{"formula": "L10 FePt", "sg": "P4/mmm", "case": "at 12 GPa", "xc": "r2SCAN meta-GGA", "change in volume [%]": -4.779}